We ran DFT (LDA) on scandium-doped HfO2 in the polar Pca2_1 phase, Sc on 12.5% of cation sites with compensating V_O on 3.12% of O sites ((111) layer under equibiaxial strain of 0%, one Hf28Sc4O62 special quasi-random cell, domain-wall-free switching with interchange of spacer and polar sublayers) (remark: the same calculation in r2SCAN+rVV10 missed its lab check; real films switch at far lower fields) and found that its ideal coercive field from the steepest point of the switching energy profile, forward is 11.1 MV/cm and its intrinsic Ec from the steepest slope of the path (backward) is 11.1 MV/cm. We ran r2SCAN ΔSCF on r2SCAN+rVV10 geometries on a C atom (in C6H14N; bonded to 3 H and C; C-C 1.53 Å; one of 2 alike) of the adsorbed product of the step SiH3(NiPr2) → SiH3* + NiPr2* on bare AlN(10-10) (coverage 1.08 per nm²) (remark: not checked against measurements; the product may have lower forms) and found that its C 1s BE shift (reference: C attached to C and 3 H in SiH3(NiPr2) vapor) is -0.29 eV, its C 1s chemical shift in the initial-state approximation, referenced to carbon bonded to 3 H and one C in the free SiH3(NiPr2) molecule is 1.30 eV and its core-hole screening contribution to the C 1s binding energy shift with respect to C bound to 3 H and another C in gaseous SiH3(NiPr2) is -1.59 eV. We ran PBEsol ΔSCF on r2SCAN+rVV10 geometries on a C atom (in C2H5Zn; bonded to 3 H and C) of reacted ZnEt2 (split into C2H5ClZn (with Cl from the slab, on Cl) and C2H5 (on Ge)) on Si0.5Ge0.5(100)-2×1 with 1 ML of Cl (one on every dimer atom) (coverage = 0.82/nm2) (remark: not checked against measurements; one random arrangement of the alloy; other products may be lower) and found that its shift in C 1s core-electron binding energy from that of C bonded to 3 H and C in gas-phase ZnEt2 is -0.49 eV. We ran ωB97M-V//ωB97X-D3(BJ) on the gas-phase dissociative ionization e⁻ + Hf(OMe)4(thf) → Hf(OMe)3(thf)⁺ + OCH3 + 2 e⁻ (thf: tetrahydrofuran) (remark: not checked against measurements) and found that its thermodynamic threshold energy at 0 K is 8.96 eV. When the reaction Mo(CO)6* → Mo(CO)5* + CO* on Si-terminated tetragonal MoSi2(112) precovered with 4.8 H per nm² (1.65 nm² cell) is calculated with optB88-vdW//rev-vdW-DF2 (remark: the same calculation in rev-vdW-DF2 missed its lab check on clean surfaces' barriers; it binds differently on the clean surface), the transition-state destabilisation relative to the clean surface, both energies referenced to the gas (positive = less stable) is 0.04 eV. We ran PBEsol on HSE06 geometries on boron-site aluminum paired with boron-site aluminum in hexagonal BN (at the measured lattice, charge +1, spin 1/2, about C2 symmetry, nucleus: B with 3 N at 1.43 to 1.47 Å, 3.89 Å from the atom with the most spin, mean of 2 alike) and found that its ¹¹B isotropic HFCC is 1.78 MHz, its dipolar hyperfine coupling T of ¹¹B (A∥ = a_iso + 2T) is 1.67 MHz, its nuclear quadrupole coupling constant of ¹¹B is 3.42 MHz and its atomic spin population (Voronoi partitioning) is 0.007 electrons. We ran hybrid DFT (HSE06) on monoclinic P21/c Hf0.25Zr0.75O2 with 6.25% cation-site Y doping and 1.56% of O sites vacant for charge compensation (unstressed, disorder represented by a single Zr23Hf7Y2O63 quasirandom cell) and found that its tr(ε^S)/3 (static, relative) is 18.4, its smallest principal static relative permittivity, strain-clamped is 16.0, its intermediate principal value of the clamped static dielectric tensor is 18.9 and its ε_max^S (static, largest principal value) is 20.4. When a T-phase (P42/nmc) HfO2 (110) film with 6 layers of metal ions and vacuum on both sides (indices for (a, b, c) = (3.6, 3.6, 5.2) Å, 1 NH3(ads) per 26 Å² on each side) is calculated with LDA on r2SCAN+rVV10 geometries (remark: not checked against measurements; it may have no barrier to the lower form; sensitive to the arrangement of H; only metastable), the magnitude of the vacuum-level offset between the two faces is 0.02 eV. We ran RPBE//rev-vdW-DF2 on Rh(C2H4)2(acac) adsorbed on Rh(111) precovered with 15.9 Zn per nm² (1.57 nm² cell, acac: acetylacetonate) (remark: the same calculation in rev-vdW-DF2 missed its lab check on clean surfaces; it may split as it lands; it binds differently on the clean surface) and found that its weakening of adsorption relative to the clean surface (positive if weaker) is -0.01 eV. We ran B3LYP-D4/C-PCM on the second transition state in the aqueous cleavage of the Si-F bond of Si(OH)3-F by acid hydrolysis with H3O⁺ (4 further explicit waters, etchant at 1 mol/L, associative path; at this point: Si-F breaks and 3 H transfers) and found that its internuclear distance of the scissile Si–F bond to the leaving group is 2.248 Å and its imaginary frequency magnitude is 201 cm-1. When the ligand transfer F* + HCOOH → HCOO* + HF, which hands HCOO to a top Al atom (originally bonded to 2 O and 2 F) on fluorine-passivated α-Al2O3(0001) with 10.2 fluorine atoms per nm² (periodic surface cell, 1.37 nm² in area) is calculated with rev-vdW-DF2//r2SCAN+rVV10 (remark: r2SCAN+rVV10 missed its lab check on barriers; a lower path may exist; the starting site has a lower form), the energy barrier from the adsorbed state is 1.21 eV, the transition-state energy relative to the separated reactants is -0.28 eV, the reverse reaction barrier with the products still adsorbed is 0.77 eV and the effective barrier including desorption, defined as the largest rise from any state to a later state is 1.28 eV. We ran hybrid DFT (HSE06) on a C dangling bond (backed by three Si) with Sb in place of the C near the interface of SiO2 on the polar faces of 4H-SiC (1.0 Å into the 4H-SiC from interface 2, the C face, (000-1), of 4H-SiC against SiO2) (remark: one site in one model; its depth differs with its charge) and found that its net spin magnetic moment in charge state 0 is 0.00 μ_B, its nearest-neighbor distance of the Sb atom, to Si, charge state 0 is 2.429 Å and its q_IAO(Sb), charge state 0 is 0.05 e.